{"formula": "orthorhombic HfBaSe3", "sg": "Pnma", "xc": "r²SCANh", "formation energy [eV per atom]": -1.98}
{"formula": "tetragonal Al3Li2AsS4", "sg": "I-4m2", "xc": "r²SCAN", "formation energy [eV per atom]": -1.26}
{"formula": "orthorhombic Y2Si", "sg": "Pmma", "xc": "r²SCAN", "formation energy [eV per atom]": -0.66}
{"formula": "monoclinic CuAgCaCl4", "sg": "C2/m", "xc": "r²SCAN", "volume [Å³ per atom]": 23.9}
{"formula": "ZrWB4", "sg": "P6/mmm", "xc": "r²SCAN", "density [g/cm³]": 9.36, "energy above competing phases [meV/atom]": 151, "cohesive energy [eV/atom]": 6.97, "states at Fermi level [per eV per atom]": 0.35}
{"formula": "rhombohedral Co2CuSe3", "sg": "R3m", "case": "treated as non-magnetic", "xc": "r²SCAN+rVV10", "volume [Å³ per atom]": 16.1}
{"formula": "Cs4(CN)I3", "sg": "R3m", "xc": "r²SCAN", "formation energy [eV per atom]": -1.29}
{"formula": "monoclinic Sn2AuSiAs3", "sg": "Pc", "xc": "r²SCAN", "formation energy [eV per atom]": -0.05}
{"formula": "ZrSeF2", "sg": "I4/mmm", "xc": "r²SCAN+rVV10", "density [g/cm³]": 5.12, "energy above competing phases [meV/atom]": 138, "cohesive energy [eV/atom]": 5.62}
{"formula": "rhombohedral Au2Mo4Ca", "sg": "R3m", "xc": "r²SCAN", "formation energy [eV per atom]": -0.03}
{"formula": "triclinic Cd4CuO5", "sg": "P-1", "xc": "r²SCAN+U", "largest atomic moment [μB]": 0.67, "magnetisation [T]": 0.00, "lead of parallel spins over the best other order [meV per magnetic atom]": -1}
{"formula": "Mn3Ni14Be8Si3", "sg": "P4/nmm", "xc": "r²SCAN", "volume [Å³ per atom]": 9.9}
{"formula": "orthorhombic BeHgTe2", "sg": "Pna2_1", "case": "(110) surface", "xc": "r²SCAN+rVV10", "surface energy [J/m²]": 0.34}
{"formula": "Si2Te3", "sg": "C2/c", "xc": "r²SCAN", "calculated least direct gap [eV]": 2.00, "calculated band gap with spin-orbit coupling [eV]": 1.72, "experiment": "Si2Te3 (P-31c): band gap = 2.2 eV; Si2Te3 (hexagonal, P-31c): band gap = 1.89 eV"}
{"formula": "triclinic Mo2RhTe4", "sg": "P1", "xc": "r²SCAN+rVV10", "magnetic moment [μB per atom]": 0.00}
{"formula": "monoclinic HfSi2O6", "sg": "C2/c", "xc": "r²SCAN", "formation energy [eV per atom]": -3.26}